MgCl2(10-14), ligand transfer Cl* + Zn(C2H5)2 → C2H5* + ZnCl(C2H5), which hands C2H5 to a top Mg atom (originally bonded to 5 Cl), 1.56 nm² cell by HSE06-D3(BJ)//r²SCAN+rVV10 (remark: r2SCAN+rVV10 missed its lab check on barriers; a lower path may exist; the product has a lower form; the saddle may be that of another motion) -> overall barrier (largest rise from any state to a later one, desorption included) 2.14 eV
the gas-phase protolysis GeCl4 + HBr → GeBrCl3 + HCl by ωB97X-D3(BJ) -> reaction entropy at 298 K and 1 bar 10.4 J/(mol K), zero-point contribution to the reaction enthalpy 0.6 kJ/mol
gas-phase reaction Fe(C6H6)(C4H6) → Fe(C6H6) + butadiene, C4H6: butadiene by a collision-limit estimate on CCSD(T)//PBE0-D3(BJ) (remark: not checked against measurements; a large T1 diagnostic; the program warned about an electronic state) -> log10 of an upper bound on the high-pressure rate constant in s⁻¹ (200 °C) -11.6, log10 of an upper bound on the high-pressure rate constant in s⁻¹ (300 °C) -6.1, log10 of an upper bound on the high-pressure rate constant in s⁻¹ (400 °C) -2.2
a-InGaZnO (In:Ga:Zn = 2:1:2), O atom (bonded to 2 Ga and 1 Zn; 2.69 Å from the defect) at an O vacancy holding two H (charge 0; as two H on metals; the missing O was bonded to 1 In, 1 Ga and 1 Zn; nearest metals Ga at 1.7 Å, Zn at 2.1 Å, In at 2.2 Å, Zn at 3.4 Å and Ga at 3.5 Å) by LAK on r²SCAN geometries (remark: such values missed their lab check; a learned potential made the glass) -> quadrupole coupling C_Q of ¹⁷O 2.70 MHz